formula, method, remark, energy of adsorption from the free atom (negative for stable adsorption) [eV]
isolated Cu adatom on Ru(0001) whose top layer contains Mo at a fraction of 1/4, r2SCAN+rVV10, this method missed its lab check on metal adatoms; the added element's arrangement is assumed, -3.758